O vacancy near the interface of SiO₂ on Si₀.₅Ge₀.₅(001) strained to Si, 5.7 Å into the amorphous SiO2 from interface 1, total charge 0, reaction: Si-Si + a free H atom → Si• + H-Si, or a bridge of H
functional: r2SCAN + transition-state theory with a kT/h prefactor
remark: one path at one site in one model; not checked against measurements
log10 k_−1 (k_−1 in s⁻¹, reverse step, ZPE-corrected) at 125 °C: -6.2
log10 k_−1 (k_−1 in s⁻¹, reverse step, ZPE-corrected) at 400 °C: 1.8

InGaZnO4 (R3m) with Re on 11.1% of the Zn sites (1.4×10²¹ cm⁻³), crystal with Ga and Zn in separate layers, periodic array of neutral dopants, at the undoped r2SCAN lattice, site symmetry 1, no spin-orbit coupling
functional: LAK on r2SCAN geometries
remark: not checked against measurements; another form is close in energy, and other methods may prefer it
Re share of the CB edge: 15 %
exchange splitting of the conduction band minimum (minority minus majority spin): -0.291 eV

4H-silicon carbide, magnesium–magnesium complex (Mg_Si–Mg_Si), 4H polytype, charge -1, spin 3/2, on the hexagonal site of Si and the quasi-cubic site of Si, about C1 symmetry, nucleus: Mg with 4 C at 2.05 to 2.15 Å, part of the defect, 2.09 Å from the atom with the most spin
functional: r2SCAN on HSE06 geometries
remark: the isotropic part lacks core polarization
²⁵Mg isotropic hyperfine coupling constant: 2.21 MHz
b(²⁵Mg) = (A∥ − a)/2: -0.89 MHz

molybdenum phosphide (MoP) (#187), beryllium diffusing by the vacancy mechanism, Mo-site substitutional–vacancy pair, vacancy also on the Mo site
functional: DFT (r2SCAN)
remark: a structure wasn't relaxed in its final electronic state
QB(Be, TS) from Bader charge analysis: 1.54 e
magnetic moment of Be at the transition state: 0 Bohr magnetons
relaxation volume at the saddle point: 4.6 Å³
shortest Be–P separation in the transition-state geometry: 2.26 Å
shortest Be–Mo separation in the transition-state geometry: 2.55 Å

amorphous Ga-Zn-O with Ga:Zn = 1:1, O atom (bonded to 1 Ga and 3 Zn at 1.86 to 2.01 Å), defect-free, melt-quenched sample 8
functional: LAK on r2SCAN geometries
remark: such values missed their lab check; a learned potential made the glass; the sign means little, as η is near 1
C_Q (e²qQ/h) of ¹⁷O: 2.35 MHz

amorphous In-Ga-O with In:Ga = 2:1, O atom (bonded to 2 In and 1 Ga at 1.93 to 2.16 Å), defect-free, melt-quenched sample 5
functional: r2SCAN with semicore states
remark: such values missed their lab check; a learned potential made the glass
C_Q (e²qQ/h) of ¹⁷O: 4.39 MHz

C (Fd-3m), Zr on C's site, charge +1, spin 1/2, about Cs symmetry, nucleus: C with 4 C at 1.51 to 1.55 Å, 2.21 Å from the atom with the most spin, mean of 2 alike
functional: DD-PBE0 on HSE06 geometries
isotropic ¹³C hyperfine coupling constant: 24.6 MHz
axial component b of the carbon-13 hyperfine tensor (A∥ = a + 2b): 4.53 MHz
∫(ρ↑ − ρ↓) dV over the atom's Voronoi cell: 0.034 electrons

RhCl(CO)₂* dissociation to Rh(CO)₂* and Cl* on the Al/Rh-terminated RhAl(110) surface at a preadsorbed H coverage of 11.9 nm⁻², surface cell area 1.01 nm²
functional: optB88-vdW//rev-vdW-DF2
remark: the same calculation in rev-vdW-DF2 missed its lab check on clean surfaces' barriers; the barrier may be too high, as the path starts above the reactants' lowest state; the saddle has no imaginary mode on a rigid slab; the clean surface's value is doubtful
ΔEa,app (covered − clean), with gas-phase reference states: 0.79 eV